Computed values

BaZn5P4 (R3m) by HSE06 → calculated band gap 0.26 eV
Sr2ScPaO6 (I4/m, No. 87) by HSE06 → calculated band gap 5.46 eV
NaNbO3 (Pm-3m) by r2SCAN → calculated band gap 2.08 eV [expt.: band gap = 3.29 eV (cubic perovskite)]
Li<sub>3</sub>ZnInGe<sub>2</sub> (R3m) by HSE06 → calculated band gap 0.00 eV
AgMnCrTe4 (Imma) by PBE → calculated band gap 0.00 eV
C2HN3 (Cmc21) by HSE06 → calculated band gap 6.10 eV
Be<sub>4</sub>Ti<sub>2</sub>N<sub>5</sub> (R-3m) by r2SCAN → calculated band gap 0.00 eV
ScNbCo<sub>2</sub>Sb<sub>2</sub> (Cm) by PBE → calculated band gap 1.04 eV
TlYS2 (R-3m) by HSE06 → calculated band gap 2.07 eV
Mg<sub>4</sub>ReN<sub>5</sub> (I-4) by HSE06 → calculated band gap 3.11 eV
K<sub>2</sub>PdSe<sub>2</sub> (Immm) by HSE06 → calculated band gap 1.65 eV
ZnHfF<sub>6</sub> (P4<sub>2</sub>/m) by r2SCAN → calculated band gap 6.99 eV
Mn<sub>3</sub>CoSb<sub>2</sub> (R3m) by r2SCAN → calculated band gap 0.00 eV
Li4Ni3F12 (R-3) by r2SCAN+U → calculated band gap 1.21 eV
FeOsO<sub>4</sub> (I4<sub>1</sub>md) by r2SCANh → calculated band gap 1.09 eV
BaGa<sub>2</sub>O<sub>4</sub> (I-4) by HSE06 → calculated band gap 4.95 eV
KCuZnAs4 (I-4m2) by r2SCAN+rVV10 → calculated band gap 0.00 eV
As2O3 (Cc) by DD-r2SCANH with spin-orbit coupling → calculated band gap 6.30 eV [expt.: As2O3 (monoclinic, P21/c): band gap = 4.0 eV]
LaBiCu<sub>2</sub>S<sub>4</sub> (P-1) by PBE → calculated band gap 1.03 eV
Be2(BO3)Cl (R-3c) by HSE06 → calculated band gap 7.41 eV
Ca<sub>2</sub>BeP<sub>2</sub> (Ibam) by PBE → calculated band gap 0.87 eV
Cs<sub>2</sub>HgGeTe<sub>4</sub> (I-42m) by HSEsol → calculated band gap 1.19 eV
Rb<sub>2</sub>PO<sub>3</sub>F (Pnma) by DD-r2SCANH with spin-orbit coupling → calculated band gap 9.11 eV
TlTeOF<sub>5</sub> (Cm) by HSE06 → calculated band gap 4.06 eV